At the ωB97X-D3(BJ) level, gaseous Ru(CO)4(NH3)⁻ (doublet, in loosely held pieces, anion of: amminetetracarbonylruthenium) shows a minimum Ru-C distance of 1.888 Å and a Ru–N distance of 4.037 Å.

According to B2GP-PLYP-D3(BJ)//ωB97X-D3(BJ), the gas-phase dissociation AsH(vinyl) → AsH + C2H3 (remark: not checked against measurements) has a bond dissociation energy at 0 K of 2.98 eV.